r²SCAN predicts that a Ga atom (bonded to 4 O; 2.77 Å from the defect) at an O vacancy holding one H (charge +1; as H on metal; the missing O was bonded to 2 Ga and 1 Zn; nearest metals Ga at 1.7 Å, Zn at 1.8 Å, Ga at 2.8 Å, Zn at 3.4 Å and Ga at 3.7 Å) in amorphous InGaZnO4 of low density (5.24 g/cm³) (remark: not checked against measurements; a learned potential made the glass; the structure isn't a minimum in HSE06; includes a lasting rearrangement of the glass; without the cell's charged background, about 0.2 eV higher per unit of positive charge; with the core hole its sign may differ) has a Ga 1s BE shift (initial state only) vs. mean Ga BE of the defect-free film of 0.60 eV and an initial-state Ga 1s core-level binding energy shift relative to the same atom in the defect-free structure of 0.47 eV.